formula, symmetry, method, result
PdAuIn₂, #164, r2SCAN meta-GGA, single-crystal elastic constant C13 75.26 GPa; single-crystal elastic constant C33 180.2 GPa; single-crystal elastic constant C44 33.70 GPa; Poisson's ratio (Hill) 0.426
Rb4HgP2, R-3m, vdW-DF-cx, single-crystal elastic constant C13 10.26 GPa; single-crystal elastic constant C33 42.62 GPa; single-crystal elastic constant C44 5.00 GPa; Poisson's ratio (Hill) 0.343; v_L (polycrystal) 2.806 km/s; S-wave velocity of the polycrystalline material 1.370 km/s